First-principles data

wurtzite ZnO(10-10) fluorinated to 11.9 F/nm², surface Zn atom (bonded to O and 2 F, and to O of the adsorbate; 0.3 Å below the adsorbate-free surface's top heavy atom) beside intact adsorbed acetylacetone (enol), adsorbed at an areal density of 0.75/nm² | HSE06 ΔSCF on r2SCAN+rVV10 geometries (remark: its lab check passed, but had no case like this; the surface is metastable, as it has a lower form; its calibration, in a metal, may not carry over; at best metastable, as a reacted form is lower; a bond of the surface opens) | Zn 2p3/2 binding energy (referenced to the vacuum level of the adsorbate-free surface, calibrated to one measured line) 1028.74 eV